Computed values

1. InGaZnO$_4$ (amorphous), metal with a share of the trapped electrons at an O vacancy holding one H (charge -1; with two electrons trapped on metals): LAK ΔSCF on r2SCAN geometries (remark: not checked against measurements; a learned potential made the glass; without the cell's charged background, about 0.2 eV higher per unit of positive charge; some sites may ionize in a larger cell; some sites aren't minima in HSE06; some sites include a lasting rearrangement of the glass; most sites are probably less stable than at charge +1) core-level In 3d binding-energy shift (relative to its element's mean in the defect-free film, mean over the 11 sites where it's bonded to 3 O) -0.22 eV, core-level In 3d binding-energy shift (relative to its element's mean in the defect-free film, mean over the 16 sites where it's bonded to 4 O) -0.50 eV, core-level In 3d binding-energy shift (relative to its element's mean in the defect-free film, mean over the 5 sites where it's bonded to 5 O) -0.42 eV